Computed values

| Compound | Space group | Functional | Theoretical VBM–CBM gap [eV] |
|---|---|---|---|
| TaTi2Mo3 | P4/mmm | LDA+SOC | 0.0 |